[AM05] PbHf2ZrO7 [P21/m] (remark: doubtful: it includes the strain energy of another functional's geometry): alloy formation enthalpy from the P21/m parent compounds PbZr3O7 and PbHf3O7 = -1.284 meV per atom